Computed values

Crystal; Symmetry; System; Method; Remark; E_vac − E_VBM [eV]
Ga1 Rh1 Se3; P21/m; sheet, 3L; DFT (LDA); -; 5.60
Mg1 Te3 Zn2; Cmc21; (110)-oriented surface, t_film = 12.8 Å; DFT-r2SCAN; -; 5.72
Cl1 Hf1 S2 Tl1; P21/m; (010)-oriented surface, t_film = 12.8 Å; DFT-PBEsol; -; 5.62
Li1 Rh1 Sn1 Zr1; F-43m; (110)-oriented surface, t_film = 4.5 Å; N12; -; 2.76
Ge1 O1 Sr3; Pnma; (001)-oriented surface, t_film = 3.5 Å; DFT-PBEsol; -; 2.57
Pt3 Se10 Ti2; C2/m; sheet, 2L; EV93; -; 4.75
ordered Al0.8Ga0.2P0.6As0.4; Cm; (010)-oriented surface, t_film = 7.8 Å; DFT-HSE06; -; 6.02
Cd1 S1 Te2 Zn2; I-4m2; (100)-oriented surface, t_film = 8.4 Å; DFT-PBEsol; -; 5.13
Cs1 H3 Na2; Immm; (010)-oriented surface, t_film = 9.5 Å; DFT-r2SCAN; -; 4.17
Mg3 Se4 Sn1; I-42m; (100)-oriented surface, t_film = 6.1 Å; DFT-PBEsol; -; 5.23
Cs2CaCl2I2; I4/mmm; (100) surface, 8.1 Å film; DFT-PBEsol; -; 5.21
honeycomb layered Na3SbCo2O6; -; (010)-oriented surface, t_film = 4.5 Å; r2SCAN+rVV10; doubtful: the run may have ended in a false, metastable or unconverged electronic or spin state; 3.75